Calculated properties

formula, space group, case, method, remark, result
Nb2FePtSn2, I-42d, hole-type charge carriers, r²SCAN+SOC, "The undoped crystal's own electrons and holes change the coefficient by 10 μV/K or more up to 10¹⁸ per cm³ at 600 K and up to 10¹⁹ at 900 K, and the second set's often at heavier doping and lower temperature too. Those values, of which some even have their sign reversed, hang on the gap, and on giving electrons and holes the same relaxation time. HSE06 gives these bands a gap of 1.08 eV", "S (600 K, doping 1e+18 cm⁻³) 473 μV K⁻¹; S (600 K, doping 1e+19 cm⁻³) 550 μV K⁻¹; S (600 K, doping 1e+20 cm⁻³) 357 μV K⁻¹; S (600 K, doping 1e+21 cm⁻³) 173 μV K⁻¹"
SiOF2, Pnna, n-type conduction, r²SCAN+SOC, -, "S (600 K, doping 1e+18 cm⁻³) -522 μV K⁻¹; S (600 K, doping 1e+19 cm⁻³) -325 μV K⁻¹; S (600 K, doping 1e+20 cm⁻³) -148 μV K⁻¹"
C10H8AgClN2, C2/c, hole-type charge carriers, HSE06+SOC, -, "S (600 K, doping 1e+18 cm⁻³) 747 μV K⁻¹; S (600 K, doping 1e+19 cm⁻³) 548 μV K⁻¹; S (600 K, doping 1e+20 cm⁻³) 349 μV K⁻¹; S (600 K, doping 1e+21 cm⁻³) 143 μV K⁻¹"
KInP2S7, C2, hole-type charge carriers, r²SCAN+SOC, -, "S (600 K, doping 1e+18 cm⁻³) 715 μV K⁻¹; S (600 K, doping 1e+19 cm⁻³) 516 μV K⁻¹; S (600 K, doping 1e+20 cm⁻³) 318 μV K⁻¹; S (600 K, doping 1e+21 cm⁻³) 125 μV K⁻¹"
SrSb2F12, P-1, n-type conduction, r²SCAN+SOC, -, "S (600 K, doping 1e+18 cm⁻³) -550 μV K⁻¹; S (600 K, doping 1e+19 cm⁻³) -353 μV K⁻¹; S (600 K, doping 1e+20 cm⁻³) -169 μV K⁻¹; S (600 K, doping 1e+21 cm⁻³) -43 μV K⁻¹"
ordered Ga0.5Al0.5O, R-3m, n-type conduction, r²SCAN+SOC, "The undoped crystal's own electrons and holes change the coefficient by 10 μV/K or more up to 10²⁰ per cm³ at 300 K, up to 10²⁰ at 600 K and up to 10²⁰ at 900 K, and the second set's often at heavier doping and lower temperature too. Those values, of which some even have their sign reversed, hang on the overlap, and on giving electrons and holes the same relaxation time. r2SCAN can close a real gap. HSE06 gives these bands a gap of 0.08 eV", "S (600 K, doping 1e+18 cm⁻³) 55 μV K⁻¹; S (600 K, doping 1e+19 cm⁻³) 48 μV K⁻¹; S (600 K, doping 1e+20 cm⁻³) -44 μV K⁻¹; S (600 K, doping 1e+21 cm⁻³) -89 μV K⁻¹"
Mg2OsH6, Fm-3m, holes, r²SCAN+SOC, "The holes are so heavy that they may hop rather than move in bands, which the calculation assumes", "S (600 K, doping 1e+18 cm⁻³) 862 μV K⁻¹; S (600 K, doping 1e+19 cm⁻³) 664 μV K⁻¹; S (600 K, doping 1e+20 cm⁻³) 465 μV K⁻¹; S (600 K, doping 1e+21 cm⁻³) 268 μV K⁻¹"
rock-salt YBi, Fm-3m, electrons, HSE06+SOC, -, "S (600 K, doping 1e+18 cm⁻³) -13 μV K⁻¹; S (600 K, doping 1e+19 cm⁻³) -13 μV K⁻¹; S (600 K, doping 1e+20 cm⁻³) -13 μV K⁻¹; S (600 K, doping 1e+21 cm⁻³) -16 μV K⁻¹"